* zinc bromide in P3_121, no. 152: r2SCAN meta-GGA density ρ 4.07 g cm⁻³, ΔE vs. competing phases 31 meV/atom, E_coh per atom 2.39 eV/atom [observed: ZnBr2 (I41/acd): density = 4.22 g/cm³, cohesive energy = 159.6 kcal/mol (298 K)]